Calculated properties

* Ba2Cd3Ge (R-3m): SCAN+rVV10 heat of formation -0.39 eV atom⁻¹
* ordered ZnMnS₁.₅Te₀.₅ (Pm): MACE-MPA-0 (machine-learned potential) heat of formation -0.45 eV atom⁻¹
* YScAl2N4 (P2/m): mBEEF heat of formation -1.51 eV atom⁻¹
* BaMg₂AuZn (I4mm): DFT (r2SCAN) heat of formation -0.40 eV atom⁻¹